Calculated properties

HSE06 predicts that CuAuLi8 (I41/a) (remark: doubtful: it includes the strain energy of another functional's geometry) has an enthalpy of mixing ΔH_mix from the I4/m end members AuLi4 and CuLi4 of 0.112 meV atom⁻¹.